| Compound | Symmetry | System | Functional | Remark | Result |
|---|---|---|---|---|---|
| CaAgGeSi2 | #107 | - | r2SCAN | - | mass per unit volume 4.694 g cm⁻³; average nearest-neighbor distance ⟨d_NN⟩ 2.687 Å; lattice parameter along the a axis 4.358 Å; unit-cell edge length c 10.31 Å; average Ag-site bond length (5 nearest neighbors) 2.534 Å |
| Hf2GeTiO8 | #35 | - | r2SCAN | - | volume per atom 11.2 Å^3/atom |
| In3As2Sb | #156 | - | PBEsol | - | volume per atom 30.3 Å^3/atom |
| Mg4LaY | #216 | - | HSE06 | - | lowest zone-centre optic mode frequency (negative when imaginary) 74.19 cm^-1 |
| In2Al2N3As | Pm | - | HSE06 | - | near-Fermi-level density of states (DOS, window half-width ≈ 0.2 eV) 0.085 states/eV per atom |
| Rb2NaInF6 | #87 | - | PBEsol | - | c33 69.49 GPa; c44 14.12 GPa; Poisson's ratio (Voigt–Reuss–Hill average) 0.296; v_L (polycrystal) 3.885 km s⁻¹; isotropic aggregate V_S 2.091 km s⁻¹; Θ_D (elastic) 273.7 K |
| zinc-blende AlP | F-43m | -2.4% biaxial strain in the (111) plane, other dimensions held | r2SCAN | - | average nearest-neighbor distance ⟨d_NN⟩ 2.328 Å; d_min(P–first shell) 2.328 Å; maximum distance from P to its first-shell neighbors 2.345 Å |
| ZrTi2W | #123 | - | PET-OMat-S (machine-learned potential) | - | arithmetic mean of the Voigt and Reuss shear moduli 28.75 GPa; Young's modulus (Voigt–Reuss–Hill average) 79.31 GPa; c11 170.3 GPa; c12 89.60 GPa; c13 86.49 GPa; c33 129.2 GPa |
| Al2InGaPSb3 | Amm2 | - | PBEsol | - | E_form -0.10 eV atom⁻¹ |
| BaYF5 | #123 | (001) biaxial strain, ε = -1.5% | PBEsol | without LO-TO splitting | highest Γ-point phonon frequency 430 cm^-1 |
| CsVOBr4 | #5 | - | N12-SX | - | volume per atom 33.0 Å^3/atom |
| In5GaS8 | I-4 | - | r²SCAN+SOC | - | near-Fermi-level density of states (DOS, window half-width ≈ 0.4 eV) 0.251 states/eV per atom |